r2SCAN meta-GGA gives HfK2F4BrCl [Cm, no. 8] a V/N of 22 A^3/atom.
DFT-LDA predicts that intermetallic LiZrPdGa [F-43m, no. 216] (remark: without LO-TO splitting) has a top zone-centre optical mode of 402 cm⁻¹.
GGA-PBEsol gives GaPV2O8 [C2/m] a bulk elastic modulus of 98 GPa.
HSE06 hybrid DFT gives intermetallic IrPt3 [Cmmm, no. 65] a computed E_g of 0.0 eV.